Calculated properties

Crystal & System & Theory & Remark & Result \\
\hline
non-crystalline In-Ga oxide of metal composition In:Ga = 2:1 & In atom (with a share of the trapped electrons; neighbours O at 2.12, 2.21 and 2.28 Å; nearest metal In at 3.28 Å; 3.05 Å from the defect) at an O vacancy holding one H (charge -1; as H on metal; the missing O was bonded to 2 In and 1 Ga; nearest metals Ga at 1.9 Å, In at 2.2 Å, In at 2.3 Å, In at 3.0 Å and In at 3.6 Å) & HSE06 on r²SCAN geometries & such values missed their lab check, which had only other elements; a learned potential made the glass; it may ionize in a larger cell; metals trap two of the electrons, and in HSE06 such forms are almost never as stable as charge +1; includes a lasting rearrangement of the glass & QCC C_Q for In-115 -304 MHz; electric field gradient asymmetry parameter 0.80 \\
non-crystalline In-Zn oxide of metal composition In:Zn = 2:1 & In atom (bonded to 6 O; 2.49 Å from the defect) at interstitial H (charge -1; as a hydroxyl; nearest metals Zn at 2.5 Å, In at 2.5 Å, Zn at 2.5 Å, In at 2.9 Å and Zn at 3.1 Å) & r2SCAN & such values missed their lab check, which had only other elements; a learned potential made the glass; it may ionize in a larger cell; metals trap two of the electrons, and in HSE06 such forms are almost never as stable as charge +1 & QCC C_Q for In-115 -114 MHz; electric field gradient asymmetry parameter 0.45 \\
amorphous In-Ga-Zn oxide (In:Ga:Zn = 3:1:1) & In atom (bonded to 6 O at 2.08 to 2.35 Å), defect-free, quenched sample 7 & LAK on r²SCAN geometries & such values missed their lab check, which had only other elements; a learned potential made the glass & QCC C_Q for In-115 143 MHz \\
In-Ga-Zn oxide (amorphous, 3:2:1 metal atomic ratio) & In atom (bonded to 5 O; 3.73 Å from the defect) at an O vacancy holding one H (charge +1; as H on metal; the missing O was bonded to 2 In, 1 Ga and 1 Zn; nearest metals Ga at 1.9 Å, Zn at 2.1 Å, In at 2.3 Å, In at 2.7 Å and In at 3.2 Å) & r2SCAN & such values missed their lab check, which had only other elements; a learned potential made the glass & QCC C_Q for In-115 258 MHz; electric field gradient asymmetry parameter 0.77 \\
In-Ga-Zn oxide (amorphous, 4:1:1 metal atomic ratio) & In atom (bonded to 5 O; 3.44 Å from the defect) at interstitial H (charge +1; as a hydroxyl; nearest metals Zn at 2.3 Å, Ga at 2.5 Å, In at 2.6 Å, In at 3.4 Å and In at 3.4 Å) & LAK on r²SCAN geometries & such values missed their lab check, which had only other elements; a learned potential made the glass; includes a lasting rearrangement of the glass & QCC C_Q for In-115 242 MHz \\